Calculated properties

formula, symmetry, functional, atomic volume [Å³ per atom]
Mg2LaPd, Cmcm, SOGGA, 22.9
GdPt2Ge2, "P4/nmm, tetragonal", r2SCAN, 18.6